Within r²SCAN, Na_Li in LiLuNiGe (lithium lutetium nickel germanide) (space group F-43m) (1 in 8) (remark: doubtful) is found to have a calculated widest DOS gap near the Fermi level E_F of 0.654 eV.